Pb2CuZr6 in P-62m, hexagonal | DFT (r2SCAN) | theoretical density 8.47 g/cm3 | energy above the lowest-energy combination of other phases 10 meV/atom | cohesive energy (E_coh) 5.12 eV/atom | total DOS at the Fermi energy 0.83 per eV per atom
GaLa2P in Cmcm, orthorhombic | Boltzmann equation in r²SCAN (remark: without scattering by electrons; metallic, and in good metals electrons carry most of the heat; the lattice part leaves out scattering by electrons, so may be too high) | Wiedemann–Franz estimate of the electron thermal conductivity in r2SCAN at room temperature 8.30 W/m-K | max-to-min anisotropy ratio of the phonon thermal conductivity at room temperature from r²SCAN BTE calculations 2.40 | lowest principal lattice thermal conductivity at room temperature from the phonon Boltzmann equation with r2SCAN force constants 2.33 W/m-K | avg. lattice thermal conductivity (LTC) at room temperature with the r2SCAN meta-GGA 4.2 W/m-K